compound & symmetry & system & functional & result \\
\hline
Pb₄S₃Se & Imma & - & SevenNet-0 (machine-learned potential) & highest Gamma-point phonon wavenumber of the calculated cell 193.9 1/cm; energy per atom referenced to the P4/mmm atomic arrangement -0.438 meV per atom \\
TeMoO₆ & I4/m & - & SevenNet-l3i5 (machine-learned potential) & highest Gamma-point phonon wavenumber of the calculated cell 899.3 1/cm \\
simple cubic Sb & - & - & PET-OMat-S (machine-learned potential) & highest Gamma-point phonon wavenumber of the calculated cell 73.62 1/cm \\
Au₂ZnSnSe₄ & Ama2 & - & PET-OMAD-S (machine-learned potential) & highest Gamma-point phonon wavenumber of the calculated cell 228.9 1/cm; energy per atom referenced to the I-4 atomic arrangement 44.48 meV per atom \\
TaSbO₅ & Amm2 & - & PET-OMAD-S (machine-learned potential) & highest Gamma-point phonon wavenumber of the calculated cell 956.2 1/cm \\
ZnCdCu₂F₈ & Cccm & - & SevenNet-0 (machine-learned potential) & highest Gamma-point phonon wavenumber of the calculated cell 460.2 1/cm; energy per atom referenced to the I422 atomic arrangement -2.329 meV per atom \\
Sr₂ZrSnO₆ & P4/mcc & - & MACE-MPA-0 (machine-learned potential) & highest Gamma-point phonon wavenumber of the calculated cell 748.8 1/cm; energy per atom referenced to the I4/m atomic arrangement 17.83 meV per atom \\
HTaO₃ & R-3c & - & PBEsol & highest Gamma-point phonon wavenumber of the calculated cell 1260 1/cm \\
LiSbTe₂ & C2 & - & MACE-MPA-0 (machine-learned potential) & highest Gamma-point phonon wavenumber of the calculated cell 212.1 1/cm; energy per atom referenced to the P-3m1 atomic arrangement 4.705 meV per atom \\
NaNbO₂ & P-3m1 & - & SevenNet-0 (machine-learned potential) & highest Gamma-point phonon wavenumber of the calculated cell 624.5 1/cm; energy per atom referenced to the P63/mmc atomic arrangement 532.1 meV per atom \\
NbO4 & P4/mcc & - & MACE-MPA-0 (machine-learned potential) & highest Gamma-point phonon wavenumber of the calculated cell 499.8 1/cm \\
SnO & R-3m & same cell size and shape as NiO & LDA & highest Gamma-point phonon wavenumber of the calculated cell 645.6 1/cm \\